First-principles data

NaTl (space group P6$_{3}$/mmc) was studied in r2SCAN meta-GGA, where its mean Na Bader volume equals 12.2 Å^3 and its mean Tl Bader volume equals 47.1 Å^3.